Computed values

Formula	Functional	Remark	Surface reaction energy ΔE, each adsorbate in its own cell [eV]
dissociation of adsorbed SiCl$_{3}$CH$_{3}$ into adsorbed SiCl$_{2}$CH$_{3}$ and Cl on W(110)	RPBE//rev-vdW-DF2	not checked against measurements	-2.05